TlBe2VF8 [R-3]
functional: r2SCAN+U
electrons per atom (filled shells, Tl 6s): 1.9
band centre from the valence band top (filled shells, Tl 6s): -2.29 eV
electrons per atom (filled shells, Tl 6p): 0.3
band centre from the valence band top (filled shells, Tl 6p): -3.55 eV
electrons per atom (filled shells, V 3d): 2.9
band centre from the valence band top (filled shells, V 3d): -2.20 eV